DFT results

At the LDA level, trigonal Ga₂Zn₂YBa [P-3m1, trigonal] shows a density of states within about 0.2 eV of the Fermi level of 0.480 states/eV per atom.
At the PET-OMat-S (machine-learned potential) level, rhombohedral H₄MnP₃NS₆ [R3, rhombohedral] shows a volume of 18.0 Å³ per atom.
At the BLYP+D3(BJ) level, orthorhombic InCu₂BSe₄ [Aem2, orthorhombic] (remark: doubtful: it includes the strain energy of another functional's geometry) shows an energy relative to the I-4 order of 31.52 meV/atom.
At the r²SCAN level, monoclinic CaSeO₃ [P2₁/c, monoclinic] (+1.5% biaxial strain in (010), no Poisson relaxation) shows an energy relative to the unstrained cell of 2.118 meV/atom and a mean in-plane stress, positive in tension of 1.933 GPa.
At the HSE06 level, tetragonal Y₄Ac₂O₈IBr [I4/mmm, tetragonal] (in the Ac₂La₄O₈IBr lattice) shows a calculated smallest direct gap of 3.626 eV.
According to PBEsol+U, trigonal ScCuSe₂ [P3m1, trigonal] has a volume of 20.4 Å³ per atom.
According to PBEsol+D3(BJ), rhombohedral ZnAgSeH [R-3m, rhombohedral] (in the NaZnSeH lattice) has a calculated band gap of 1.05 eV.
According to MACE-MPA-0 (machine-learned potential), Hf5TaVC3 [P3m1] has a formation energy of -0.40 eV per atom.
At the r²SCAN level, tetragonal AlGaZnS₄ [I-4, tetragonal] (under biaxial strain of -1.2% in the (001) plane) shows a volume of 20.6 Å³ per atom.
According to LDA+SOC, hexagonal TaW₃Se₈ [P-6m2, hexagonal] has a density of states within about 0.4 eV of the Fermi level of 0.223 states/eV per atom.
According to HSE06, tetragonal AlTaGe [I4mm, tetragonal] has a volume of 16.2 Å³ per atom.
According to PET-OMat-S (machine-learned potential), ErPdAs2 [P4/nmm] (remark: not the ground state) has a lowest optical phonon at the zone centre (negative if imaginary) of 63.42 cm⁻¹.